Calculated properties

According to r2SCAN meta-GGA, the (100) facet of Ni2Sb2Sm [P4/nmm, No. 129] (spin-paired calculation) has a work function Φ of 4.16 eV.
According to r2SCAN meta-GGA, the (10-12) facet of GdInZn [P6_3/mmc, No. 194] has a work function Φ of 3.66 eV.
According to r2SCAN meta-GGA, the (001) facet of Ga4LaY2 [Immm, No. 71] has a work function Φ of 2.86 eV.
According to r2SCAN meta-GGA, the (010) surface of NbNi2Ir [Cmcm] (no spin) has a work function Φ of 4.89 eV.
At the DFT (PBEsol) level, the (10-14) facet of μ-Nb7Ni6 (spin-paired calculation) shows a work function Φ of 4.11 eV.
According to r2SCAN+U, the (112) facet of scheelite-type europium(II) molybdate has a work function Φ of 3.93 eV.
At the RPBE level, the (001) facet of BiCdCs [P4/nmm, No. 129] shows a work function Φ of 1.80 eV.
According to r2SCAN meta-GGA, the (2-1-12) facet of BiCo2O6 [P-31m, No. 162] has a work function Φ of 6.59 eV.
At the r2SCAN meta-GGA level, the (011) surface of Tb2Ir2Cu [Immm] shows a work function Φ of 3.95 eV.
According to DFT (PBEsol), the (103) surface of Th5AsS4 [Immm] has a work function Φ of 2.76 eV.
At the r2SCAN meta-GGA level, the (10-11) facet of MgOSc2 [R-3m, No. 166] shows a work function Φ of 3.37 eV.
According to r2SCAN+rVV10, the (110) surface of ScAu [Pm-3m] has a work function Φ of 3.79 eV.
At the r2SCAN meta-GGA level, the (201) facet of Dy2Ir2Sn [P4/mbm, No. 127] shows a work function Φ of 3.97 eV.
According to r2SCAN meta-GGA, the (10-12) surface of Sc3Zr2Si3 [P63/mcm] has a work function Φ of 3.79 eV.
According to r2SCAN+rVV10, the (10-1) facet of GaSSe4Y6 [C2/m, No. 12] has a work function Φ of 2.87 eV.
At the r2SCAN meta-GGA level, the (131) surface of TiGe2 [Cmcm] shows a work function Φ of 4.47 eV.